the ilmenite-type LN (0001) surface (R-3, #148) (thickness t = 14.2 Å) was studied in DFT (PBEsol), where its valence band maximum below the vacuum level equals 6.75 eV.